DFT results

At the PBEsol level, Mg6Ga2N [Fm-3m] shows an energy of formation of -0.3 eV/atom.

At the WC level, orthorhombic AuPd2W3Hf6 [Cmmm] (remark: doubtful: it includes the strain energy of another functional's geometry) shows an energy of formation of -0.3 eV/atom.

According to WC, MgPd2Cd3 [P6/mmm] (remark: doubtful: it includes the strain energy of another functional's geometry) has an energy of formation of -0.2 eV/atom.

At the MS1 level, tetragonal RhPt5 [P4/mmm] shows an energy of formation of 0.0 eV/atom.

At the r2SCAN level, orthorhombic Al2Ga2InN5 [Imm2] shows an energy of formation of -0.9 eV/atom.

According to PBEsol, PbSnS2 [C2/m] has an energy of formation of -0.5 eV/atom.

According to MS2, orthorhombic Ir5W3 [Amm2] (remark: doubtful: it includes the strain energy of another functional's geometry) has an energy of formation of -0.3 eV/atom.

According to optB88-vdW, Cd2SeTe [P3m1] (remark: doubtful: it includes the strain energy of another functional's geometry) has an energy of formation of -0.5 eV/atom.

At the PET-OMat-S (machine-learned potential) level, monoclinic Au5Rh3Ta4 [Cm] shows an energy of formation of -0.2 eV/atom.

According to optB88-vdW, Cu7Ge [Fm-3m] has an energy of formation of 0.0 eV/atom.

At the LDA level, orthorhombic Ni2Rb3CsO4 [Amm2] (remark: doubtful: it includes the strain energy of another functional's geometry) shows an energy of formation of -1.2 eV/atom.

At the PET-MAD-S 1.6 (machine-learned potential) level, hexagonal Mo3Zr2N5 [P-6m2] shows an energy of formation of -0.9 eV/atom.